Crystal & Symmetry & System & Functional & Remark & Result \\
\hline
HfO2 & Pca21 & Sc on Hf's site next to Ti on Hf's site, charge 0, spin 1/2, about C1 symmetry, nucleus: O with 1 Ti at 2.03 Å, 1 Hf at 2.30 Å and 1 Sc at 2.38 Å, with the most spin & r2SCAN on HSE06 geometries & a lower, rearranged state exists; the electron may be partly the host's own & e²qQ/h for ¹⁷O -11.8 MHz; ∫(ρ↑ − ρ↓) dV over the atom's Voronoi cell 0.748 electrons \\
amorphous InGaZnO_x (In/Ga/Zn molar ratio 3/2/1) & - & In atom (bonded to 6 O; 3.77 Å from the defect) at an O vacancy (charge +2; the missing O was bonded to 1 In, 1 Ga and 1 Zn; nearest metals Ga at 2.1 Å, Zn at 2.1 Å, In at 2.2 Å, Ga at 3.1 Å and Ga at 3.3 Å) & r2SCAN & not checked against measurements; a learned potential made the glass; without the cell's charged background, about 0.2 eV higher per unit of positive charge; with the core hole its sign may differ & In 1s binding energy shift in the initial-state approximation, relative to the In mean in the pristine film 0.13 eV; initial-state chemical shift of the In 1s XPS binding energy from the same atom's defect-free value -0.02 eV \\
monoclinic ZrO2 & No. 14 & Sr_Zr center, overall spin moment 1 μB when the defect charge is +1, 0 μB when it is 0 & HISS & the same atoms are lower as another defect; such values missed their lab check & 0 K emission peak width (FWHM) for capture of a CBM electron by the +1 charge state 0.61 eV \\
wurtzite ZnO & P63mc & interstitial N, charge 0, spin 1/2, about Cs symmetry, nucleus: Zn with 4 O at 1.93 to 1.97 Å, 2.69 Å from the atom with the most spin, mean of 2 alike & r2SCAN on HSE06 geometries & - & quadrupole coupling constant of ⁶⁷Zn 25.9 MHz; ∫(ρ↑ − ρ↓) dV over the atom's Voronoi cell 0.014 electrons \\